First-principles data

| Crystal | Symmetry | Theory | Magnetization M [μB/atom] |
|---|---|---|---|
| Y2Fe | I4/mmm | r²SCAN+rVV10 | 0.00 |